First-principles data

Task: estimate the PET-OMat-S (machine-learned potential) result for a neutral Se vacancy (site 6 of 6) in Cd7SnS2Se6 [Cm] (32-atom cell, from the pure elements).
Answer: formation energy 1.71 eV

Task: estimate the HSE06 hybrid DFT result for a (1 0 0)-oriented surface of AuKCl2 [No. 12] (8.1 Å film).
Answer: calculated bandgap 5.13 eV